First-principles data

Calculations on cubic Cs2 F6 Mg1 Rb1 (space group Fm3̄m, #225) with DFT-r2SCAN yield a mean Bader charge (Cs) of 0.93 e, a mean Bader charge (Rb) of 0.89 e, a mean Bader charge (Mg) of 1.79 e and a mean Bader charge (F) of -0.76 e.